{"compound": "monoclinic TaW2MoSi8", "space_group": "P2/m", "method": "r2SCAN", "formation energy from the elements [eV/atom]": -0.4}